Simulation summary

- ZrVWC2 (zirconium vanadium tungsten carbide) (R3m, #160), (11-20) facet, 4.6 Å thick: DFT-PBEsol surface energy 3.1 J m-2